First-principles data

1. substitutional As on the Al site near the interface of Al2O3 on cation-terminated In0.5Ga0.5As(001), 3.2 Å into the amorphous Al2O3 from interface 1, the upper cation-terminated (001) face of In0.5Ga0.5As against Al2O3, at a site bonded to 4 O: TASK (remark: one site in one model; shallow levels aren't counted) stable charge state q for EF anywhere in the In0.5Ga0.5As band gap 0.00 e